Within a mean-field microkinetic model on rev-vdW-DF2 (worse than guessing on published processes), CoAl thermal ALD with alternating Co(CO)3(NO) and Al(C2H5)3 pulses, Co(CO)3(NO) first, on CoAl(110) with mixed Al–Co termination (doses: 10 Pa for 2 s then 100 Pa for 10 s, with 5 s purges) (remark: this model missed its lab check; growth from the precursor alone may be false; the model has no sink for the precursor's carbon, so any that stays limits growth; saturation is unsure, as dense layers rebuild the surface; no growth of CoAl, with solid Al2O3 favoured; that may be false, as this functional puts deposition too far uphill; the co-reactant alone keeps depositing its own metal) is found to have a net Al GPC at 400 °C of 0.00 atoms/nm² and a net Co GPC at 400 °C of 0.00 atoms/nm². thermal RuAl ALD on Al-terminated RuAl(100) with the β-diketonate precursor Ru(acac)3 pulsed before the co-reactant AlH(CH3)2 (doses: 10 Pa for 2 s then 100 Pa for 10 s, with 5 s purges, acac: acetylacetonate) was studied in a mean-field microkinetic model on r2SCAN+rVV10//rev-vdW-DF2 (worse than guessing on published processes) (remark: this model missed its lab check; the model has no sink for the precursor's carbon, so any that stays limits growth; saturation is unsure, as dense layers rebuild the surface; growth, off the film's composition, with solid Al2O3 favoured; the co-reactant alone keeps depositing its own metal), where its net Al GPC at 300 °C equals 1.8 atoms/nm² and its net Ru GPC at 300 °C equals 0.27 atoms/nm².